Formula	Space group	Method	Result
SmCu4Hg	F-43m	r2SCAN	density 10.74 g/cm³; energy above competing phases -10 meV/atom; states at Fermi level 0.44 per eV per atom
Cs1 N2 V1	Fd-3m	r2SCAN	density 4.89 g/cm³; energy above competing phases -198 meV/atom; cohesive energy 4.69 eV/atom
In2 Sn1 Te1	I-42d	r2SCAN+rVV10	density 5.51 g/cm³; energy above competing phases 21 meV/atom; cohesive energy 3.02 eV/atom
D019 Fe3Ga	-	r2SCAN	density 8.07 g/cm³; energy above competing phases 38 meV/atom; cohesive energy 4.30 eV/atom; states at Fermi level 0.49 per eV per atom
Ca1 O6 Sr5	C2/m	r2SCAN	density 4.78 g/cm³; energy above competing phases 17 meV/atom; cohesive energy 5.34 eV/atom
Al1 Ni4	I4/m	r2SCAN	density 7.96 g/cm³; energy above competing phases 49 meV/atom; cohesive energy 4.73 eV/atom; states at Fermi level 0.87 per eV per atom
Cu1 Pd6 Te1	C2/m	r2SCAN	density 11.21 g/cm³; energy above competing phases 31 meV/atom; cohesive energy 4.00 eV/atom; states at Fermi level 0.42 per eV per atom
Ga1 K2 Li3 O4	Ibam	r2SCAN	density 3.06 g/cm³; cohesive energy 4.00 eV/atom
Ir1 Ni1 O4	I41md	r2SCAN	density 8.81 g/cm³; energy above competing phases -2 meV/atom; cohesive energy 4.82 eV/atom; states at Fermi level 0.32 per eV per atom
Ac1 Ni1 Zn2	Cmcm	r2SCAN	density 8.66 g/cm³; energy above competing phases -13 meV/atom; cohesive energy 3.12 eV/atom; states at Fermi level 0.46 per eV per atom
NiAuSn	P63/mmc	r2SCAN+rVV10	density 12.82 g/cm³; energy above competing phases 193 meV/atom; cohesive energy 4.00 eV/atom; states at Fermi level 0.30 per eV per atom
Sc4PdZn3	P4/mmm	revTPSS	density 5.57 g/cm³; states at Fermi level 0.80 per eV per atom